Calculated properties

Formula  System  Functional  Remark  Result
reaction Ir(MeCp)(chd)* → Ir(chd)* + (MeCp)* on Ir(111) precovered with 3.7 NH per nm²  1.61 nm² cell, chd: 1,3-cyclohexadiene  harmonic transition-state theory on RPBE//rev-vdW-DF2  the search may have missed a lower arrangement of the layer; DFT didn't follow the whole path; may be too fast, as any rise to the separated fragments isn't counted; the reactant is unbound in this method, so this means little  log10(k_1/s⁻¹), forward step, T = 200 °C -4.7; log10(k_1/s⁻¹), forward step, T = 300 °C -1.6; log10(k_1/s⁻¹), forward step, T = 400 °C 0.5
CH3NH2* dissociation to CH2NH2* + H* at the (110) surface of molybdenum  -  harmonic transition-state theory on rev-vdW-DF2  this method missed its lab check on barriers  log10(k_1/s⁻¹), forward step, T = 200 °C 6.3; log10(k_1/s⁻¹), forward step, T = 300 °C 7.3; log10(k_1/s⁻¹), forward step, T = 400 °C 8.0; log10 of the reverse rate coefficient in s⁻¹ per surface site at 300 °C, for unit coverages of the reacting species 1.9; base-10 logarithm of the reactive sticking coefficient at 300 °C 0.0
reaction N2* → 2 N* on Si-terminated CoSi2(111) precovered with 16.1 Si per nm²  lateral cell area: 1.12 nm²  harmonic transition-state theory on rev-vdW-DF2  this method missed its lab check on clean surfaces' barriers; the surface itself rearranges  log10(k_1/s⁻¹), forward step, T = 200 °C -7.3; log10(k_1/s⁻¹), forward step, T = 300 °C -4.5; log10(k_1/s⁻¹), forward step, T = 400 °C -2.5; base-10 logarithm of the reactive sticking coefficient at 300 °C -16.9
reaction Sc(Me-amd)* → Sc(CH3NC(CH3)NCH2)* + H* on Sc/Si-terminated ScSi(010) (axes c < a < b)  Me-amd: N,N'-dimethylacetamidinate  harmonic transition-state theory on rev-vdW-DF2  this method missed its lab check on barriers; the program warned about an electronic state; the barrier may be too low, as DFT didn't follow the whole path  log10(k_1/s⁻¹), forward step, T = 200 °C 3.6; log10(k_1/s⁻¹), forward step, T = 300 °C 5.2; log10(k_1/s⁻¹), forward step, T = 400 °C 6.3
SiHI2* → SiI2* + H* on the Si-terminated NiSi2(111) surface  -  harmonic transition-state theory on r2SCAN+rVV10//rev-vdW-DF2  the same calculation in rev-vdW-DF2 missed its lab check on barriers; a reactant or product has no intact minimum  log10(k_1/s⁻¹), forward step, T = 200 °C 5.7; log10(k_1/s⁻¹), forward step, T = 300 °C 7.0; log10(k_1/s⁻¹), forward step, T = 400 °C 8.0
the reaction CH3O* → HCHO* + H* on Ni/Si-terminated NiSi(111)  -  harmonic transition-state theory on optB88-vdW//rev-vdW-DF2  the same calculation in rev-vdW-DF2 missed its lab check on barriers  log10(k_1/s⁻¹), forward step, T = 200 °C -3.8; log10(k_1/s⁻¹), forward step, T = 300 °C -1.0; log10(k_1/s⁻¹), forward step, T = 400 °C 0.9; log10 of the reverse rate coefficient in s⁻¹ per surface site at 300 °C, for unit coverages of the reacting species -1.7
reaction Ru(chd)(CO)3* → Ru(CO)3* + chd* on Ru(0001)  chd: 1,3-cyclohexadiene  harmonic transition-state theory on optB88-vdW//rev-vdW-DF2  the same calculation in rev-vdW-DF2 missed its lab check on barriers; only an estimate, as no saddle converged  log10(k_1/s⁻¹), forward step, T = 200 °C -1.4; log10(k_1/s⁻¹), forward step, T = 300 °C 1.2; log10(k_1/s⁻¹), forward step, T = 400 °C 3.1; log10 of the reverse rate coefficient in s⁻¹ per surface site at 300 °C, for unit coverages of the reacting species -5.8; base-10 logarithm of the reactive sticking coefficient at 300 °C 0.0
the reaction Ni(Cp)* + H* → Ni* + CpH* on Ni-terminated δ-Ni2Si(100) (axes b < a < c)  -  harmonic transition-state theory on RPBE//rev-vdW-DF2  the saddle is only one stage's, and another may be higher; DFT didn't follow the whole path  common logarithm of the rate constant of the forward reaction in s⁻¹ per site, at 200 °C and unit coverages 5.5; common logarithm of the rate constant of the forward reaction in s⁻¹ per site, at 300 °C and unit coverages 6.7; common logarithm of the rate constant of the forward reaction in s⁻¹ per site, at 400 °C and unit coverages 7.6; log10 of the reverse rate coefficient in s⁻¹ per surface site at 300 °C, for unit coverages of the reacting species 7.2
BHCl2* dissociation to BCl2* + H* at the (111) surface of rhodium  -  harmonic transition-state theory on RPBE//rev-vdW-DF2  -  log10(k_1/s⁻¹), forward step, T = 200 °C 13.0; log10(k_1/s⁻¹), forward step, T = 300 °C 13.1; log10(k_1/s⁻¹), forward step, T = 400 °C 13.1; log10 of the reverse rate coefficient in s⁻¹ per surface site at 300 °C, for unit coverages of the reacting species 10.3; base-10 logarithm of the reactive sticking coefficient at 300 °C 0.0
AlClI* → AlCl* + I* on the Al-terminated Al3Ti(110) surface  -  harmonic transition-state theory on RPBE//rev-vdW-DF2  -  log10(k_1/s⁻¹), forward step, T = 200 °C 10.7; log10(k_1/s⁻¹), forward step, T = 300 °C 11.0; log10(k_1/s⁻¹), forward step, T = 400 °C 11.3; log10 of the reverse rate coefficient in s⁻¹ per surface site at 300 °C, for unit coverages of the reacting species 12.0
CH3OH* ⟶ CH2OH* + H* at the Si-terminated (011) facet of IrSi (lattice constants b < a < c)  -  harmonic transition-state theory on RPBE//rev-vdW-DF2  -  log10(k_1/s⁻¹), forward step, T = 200 °C -3.9; log10(k_1/s⁻¹), forward step, T = 300 °C -1.1; log10(k_1/s⁻¹), forward step, T = 400 °C 0.8; log10 of the reverse rate coefficient in s⁻¹ per surface site at 300 °C, for unit coverages of the reacting species 3.0; base-10 logarithm of the reactive sticking coefficient at 300 °C -14.6
SiN(ads) → N(ads) + Si(ads) on PtSi(011) (Si termination, cell axes b < a < c)  -  harmonic transition-state theory on r2SCAN+rVV10//rev-vdW-DF2  the same calculation in rev-vdW-DF2 missed its lab check on barriers; the surface itself rearranges  log10(k_1/s⁻¹), forward step, T = 200 °C -3.3; log10(k_1/s⁻¹), forward step, T = 300 °C -0.5; log10(k_1/s⁻¹), forward step, T = 400 °C 1.5; log10 of the reverse rate coefficient in s⁻¹ per surface site at 300 °C, for unit coverages of the reacting species 7.8
*CH2CH → *CH2C + *H on the Al/Ir-terminated IrAl(110) facet  -  harmonic transition-state theory on r2SCAN+rVV10//rev-vdW-DF2  the same calculation in rev-vdW-DF2 missed its lab check on barriers  log10(k_1/s⁻¹), forward step, T = 200 °C 8.2; log10(k_1/s⁻¹), forward step, T = 300 °C 9.1; log10(k_1/s⁻¹), forward step, T = 400 °C 9.7; log10 of the reverse rate coefficient in s⁻¹ per surface site at 300 °C, for unit coverages of the reacting species 7.4
the reaction cyclo[C(CH)CCHCHCH]* → cyclo[CCCHCHCH]* + CH* on Al/Sc-terminated Al3Sc(111)  -  harmonic transition-state theory on optB88-vdW//rev-vdW-DF2  the same calculation in rev-vdW-DF2 missed its lab check on barriers  log10(k_1/s⁻¹), forward step, T = 200 °C 1.3; log10(k_1/s⁻¹), forward step, T = 300 °C 3.3; log10(k_1/s⁻¹), forward step, T = 400 °C 4.7; log10 of the reverse rate coefficient in s⁻¹ per surface site at 300 °C, for unit coverages of the reacting species 3.6
decomposition AlClI* → AlI* + Cl* over Al-terminated γ-TiAl(110)  -  harmonic transition-state theory on r2SCAN+rVV10//rev-vdW-DF2  the same calculation in rev-vdW-DF2 missed its lab check on barriers; the slab's lower magnetic state isn't used  log10(k_1/s⁻¹), forward step, T = 200 °C 8.4; log10(k_1/s⁻¹), forward step, T = 300 °C 9.2; log10(k_1/s⁻¹), forward step, T = 400 °C 9.7; log10 of the reverse rate coefficient in s⁻¹ per surface site at 300 °C, for unit coverages of the reacting species 11.5
(CH3)3CNH2* + O* → CH3C(CH2)(CH3)NH2* + OH* on W(110)  -  harmonic transition-state theory on rev-vdW-DF2  this method missed its lab check on barriers  common logarithm of the rate constant of the forward reaction in s⁻¹ per site, at 200 °C and unit coverages -2.0; common logarithm of the rate constant of the forward reaction in s⁻¹ per site, at 300 °C and unit coverages 0.5; common logarithm of the rate constant of the forward reaction in s⁻¹ per site, at 400 °C and unit coverages 2.2; log10 of the reverse rate coefficient in s⁻¹ per surface site at 300 °C, for unit coverages of the reacting species 6.6
reaction Al(acac)(CH3)* → Al(acac)* + CH3* on Cu(111)  acac: acetylacetonate  harmonic transition-state theory on rev-vdW-DF2  this method missed its lab check on barriers  log10(k_1/s⁻¹), forward step, T = 200 °C 0.3; log10(k_1/s⁻¹), forward step, T = 300 °C 2.4; log10(k_1/s⁻¹), forward step, T = 400 °C 3.8; log10 of the reverse rate coefficient in s⁻¹ per surface site at 300 °C, for unit coverages of the reacting species 9.7
reaction Co(acac)2* → Co(acac)* + acac* on Al/Co-terminated CoAl(110) precovered with 5.0 CH3 per nm²  1.6 nm² cell, acac: acetylacetonate  harmonic transition-state theory on r2SCAN+rVV10//rev-vdW-DF2  the same calculation in rev-vdW-DF2 missed its lab check on clean surfaces' barriers; the energy of spin polarization is rev-vdW-DF2's; the layer rearranges into a higher form than its reference, and a lower one may exist; getting through the layer probably has a higher barrier; only an estimate, as no saddle converged; the slab's lower magnetic state isn't used; may be too fast, as any rise to the separated fragments isn't counted; may be off by tenths of an eV, from the treatment of spin; may be bound too weakly, as this method favours another spin  log10(k_1/s⁻¹), forward step, T = 200 °C 3.9; log10(k_1/s⁻¹), forward step, T = 300 °C 5.3; log10(k_1/s⁻¹), forward step, T = 400 °C 6.3
elementary step TaNBr3* → TaNBr2* + Br* on the N-terminated (10-11) surface of ε-phase TaN  -  harmonic transition-state theory on optB88-vdW//rev-vdW-DF2  the same calculation in rev-vdW-DF2 missed its lab check on barriers; no saddle was found on the path  log10(k_1/s⁻¹), forward step, T = 200 °C 13.0; log10(k_1/s⁻¹), forward step, T = 300 °C 13.1; log10(k_1/s⁻¹), forward step, T = 400 °C 13.1; log10 of the reverse rate coefficient in s⁻¹ per surface site at 300 °C, for unit coverages of the reacting species 7.1
Ti(N(CH3)2)Cl2* → TiCl2* + N(CH3)2* on the N/Ti-terminated TiN(100) surface  -  harmonic transition-state theory on RPBE//rev-vdW-DF2  -  log10(k_1/s⁻¹), forward step, T = 200 °C -3.7; log10(k_1/s⁻¹), forward step, T = 300 °C -0.8; log10(k_1/s⁻¹), forward step, T = 400 °C 1.2; log10 of the reverse rate coefficient in s⁻¹ per surface site at 300 °C, for unit coverages of the reacting species 4.0
SiClF2* → SiClF* + F* on the Si-terminated Mo5Si3(110) surface  -  harmonic transition-state theory on RPBE//rev-vdW-DF2  -  log10(k_1/s⁻¹), forward step, T = 200 °C 7.8; log10(k_1/s⁻¹), forward step, T = 300 °C 8.7; log10(k_1/s⁻¹), forward step, T = 400 °C 9.3; log10 of the reverse rate coefficient in s⁻¹ per surface site at 300 °C, for unit coverages of the reacting species 8.0
MoO2(NH)Br* → MoO2NBr* + H* on the Mo/N-terminated β-Mo2N(001) surface  -  harmonic transition-state theory on rev-vdW-DF2  this method missed its lab check on barriers; the program warned about an electronic state  log10(k_1/s⁻¹), forward step, T = 200 °C -2.3; log10(k_1/s⁻¹), forward step, T = 300 °C 0.4; log10(k_1/s⁻¹), forward step, T = 400 °C 2.4
elementary step *CH2NH → *CH2N + *H on the Si/Ti-terminated (131) facet of TiSi2 (C54 structure, a < b < c)  -  harmonic transition-state theory on RPBE//rev-vdW-DF2  -  log10(k_1/s⁻¹), forward step, T = 200 °C -0.6; log10(k_1/s⁻¹), forward step, T = 300 °C 1.9; log10(k_1/s⁻¹), forward step, T = 400 °C 3.6; log10 of the reverse rate coefficient in s⁻¹ per surface site at 300 °C, for unit coverages of the reacting species -0.9; base-10 logarithm of the reactive sticking coefficient at 300 °C -3.9
the reaction SiH3* → SiH2* + H* on Mo/Si-terminated tetragonal MoSi2(110)  -  harmonic transition-state theory on rev-vdW-DF2  this method missed its lab check on barriers  log10(k_1/s⁻¹), forward step, T = 200 °C 11.5; log10(k_1/s⁻¹), forward step, T = 300 °C 11.8; log10(k_1/s⁻¹), forward step, T = 400 °C 12.1; log10 of the reverse rate coefficient in s⁻¹ per surface site at 300 °C, for unit coverages of the reacting species 8.6
decomposition of surface-bound SiH2CH3 to CH3* and SiH2* on Ru/Si-terminated CsCl-type RuSi (110)  -  harmonic transition-state theory on optB88-vdW//rev-vdW-DF2  the same calculation in rev-vdW-DF2 missed its lab check on barriers  log10(k_1/s⁻¹), forward step, T = 200 °C -0.5; log10(k_1/s⁻¹), forward step, T = 300 °C 1.8; log10(k_1/s⁻¹), forward step, T = 400 °C 3.4; log10 of the reverse rate coefficient in s⁻¹ per surface site at 300 °C, for unit coverages of the reacting species 9.2
reaction Cu(dmap)2* → Cu(CH3N(CH3)CH2C(CH3)O)(dmap)* + H* on Al-terminated θ-CuAl2(001) precovered with 1.6 dmap per nm²  1.83 nm² cell, dmap: 1-dimethylamino-2-propoxide  harmonic transition-state theory on RPBE//rev-vdW-DF2  the layer rearranges into a higher form than its reference, and a lower one may exist; may be too fast, as any rise to the separated fragments isn't counted  log10(k_1/s⁻¹), forward step, T = 200 °C 1.5; log10(k_1/s⁻¹), forward step, T = 300 °C 3.6; log10(k_1/s⁻¹), forward step, T = 400 °C 5.1; common logarithm of the reaction probability per surface collision from the gas phase at 300 °C, layer blocking not included -8.4
reaction Al(N(CH3)2)3* → Al(N(CH3)2)2* + N(CH3)2* on Al-terminated RuAl(100)  -  harmonic transition-state theory on rev-vdW-DF2  this method missed its lab check on barriers  log10(k_1/s⁻¹), forward step, T = 200 °C 5.1; log10(k_1/s⁻¹), forward step, T = 300 °C 6.5; log10(k_1/s⁻¹), forward step, T = 400 °C 7.5; log10 of the reverse rate coefficient in s⁻¹ per surface site at 300 °C, for unit coverages of the reacting species 9.0; base-10 logarithm of the reactive sticking coefficient at 300 °C 0.0